Computed values

| Compound | Symmetry | System | Theory | Remark | Result |
|---|---|---|---|---|---|
| gaseous Fe(CO)3(PF3)⁺ | - | doublet, cation of: tricarbonyl(trifluorophosphine)iron | ωB97M-V//ωB97X-D3(BJ) | a ground state's spin is unsure | electronic energy of the quartet relative to the doublet -0.05 eV |
| wurtzite ZnO | P6₃mc, no. 186 | Ag-Mg pair (Ag_{Zn}–Mg_{Zn}), charge 0, spin 1/2, about C1 symmetry | DD-PBE0 on HSE06 geometries | - | net spin on all the Ag atoms 0.44 electrons; net spin on all the Mg atoms 0.00 electrons; net spin on all the O atoms 0.54 electrons; net spin on all the Zn atoms 0.02 electrons |
| melt-quenched amorphous InGaZnO₄ (quench rate 270 K/ps) | - | O atom (bonded to 2 In and 2 Zn; 2.97 Å from the defect) at an O vacancy with one H 4.0 Å away (charge +1; as H on metal; the missing O was bonded to 1 In and 2 Zn; the metals nearest to the vacant site are Zn at 1.8 Å, In at 2.2 Å, Zn at 2.3 Å, In at 2.8 Å and Ga at 3.1 Å) | r2SCAN | not checked against measurements; a learned potential made the glass; includes a lasting rearrangement of the glass; without the cell's charged background, about 0.2 eV higher per unit of positive charge; with the core hole its sign may differ | initial-state O 1s binding-energy shift (relative to its element's mean in the defect-free film) -0.19 eV; initial-state O 1s binding-energy shift (relative to the same atom without the defect) 0.26 eV |
| CoCp2 adsorbed on bare bixbyite Y2O3(111) | - | coverage 0.52 per nm², intact | r2SCAN+rVV10 | partly dissociated, with a bond stretched by over 18% | deformation energy of the surface 0.65 eV; deformation energy of the adsorbate 3.40 eV; interaction energy of the deformed adsorbate and surface -5.35 eV; nonlocal dispersion term of the adsorption energy -0.60 eV |
| rhombohedral LaAlO₃ | R3̄c, no. 167 | Mg-vacancy pair (Mg_{Al}–V_{O}), charge -1, atom: Al with 5 O at 1.91 Å, 1.9 Å from the defect | r2SCAN | the vacancy's electrons may be shared out unevenly | Bader charge of Al (ground state) 1.66 e; change in the Bader charge of Al (from the perfect crystal) -0.86 e |
| Mg adatom on free-standing monolayer 2H-MoSe₂ | - | - | dielectric-dependent range-separated hybrid r2SCAN | - | most stable charge with Fermi level in mid gap 1 e; highest stable charge 1 e; lowest stable charge 0.00 e |
| the reaction SiCl2OH* → SiClOH* + Cl* on Si-terminated Mo5Si3(110) | - | - | rev-vdW-DF2 | not checked against measurements | reaction energy (each species adsorbed separately) -0.48 eV |
| VN | P6̄m2, no. 187 | Mn at the N position, rich limits set by the pure elements or spontaneous vacancies, ignoring other compounds | RPBE on r2SCAN geometries | not checked against measurements | solution energy (V-rich, Mn from bulk Mn) 4.42 eV; solution energy (N-rich, Mn from bulk Mn) 6.36 eV |
| heavily germanium-doped ZnO (P63mc, 2.78% of the zinc replaced, 1.2×10²¹ dopant atoms/cm³) | - | periodic array of neutral dopants, at the undoped r2SCAN lattice, site symmetry 3m, no spin-orbit coupling | HSE06 on r2SCAN geometries | this method missed its lab check; another form is close in energy, and other methods may prefer it | optical effective mass of the electrons 0.515 m_e; unscreened plasma energy 2.51 eV |
| CH₃CHI on the (0001) surface of ruthenium precovered with 2.9 PF₃ species per nm² | - | 1.02 nm² cell | rev-vdW-DF2 | this method missed its lab check on clean surfaces; an adsorbed state may be short-lived | formation energy (against CH4(g), HI(g) and H2(g)) 1.81 eV; change in adsorption energy from the clean surface (positive if weaker) -0.07 eV |
| interstitial O near the interface of SiO₂ on the polar faces of Al₀.₂₅Ga₀.₇₅N | - | 5.7 Å into the amorphous SiO2 from interface 2, the N face, (000-1), of Al0.25Ga0.75N against SiO2, bonded to 1 O + 1 Si at charge +1, bonded to 1 Ga + 1 Si at charge -2 | HSE06 | one site in one model | net spin moment (charge state 0) 0.00 μB; length of the O atom's shortest bond, to O (charge state 0) 1.443 Å; intrinsic atomic orbital (IAO) charge of the O atom (charge state 0) -0.51 e |
| Pt_1 on Cu(110) | - | - | RPBE | the same calculation in r2SCAN+rVV10 missed its lab check on metal adatoms | adsorption energy from the free atom (negative if bound) -4.734 eV |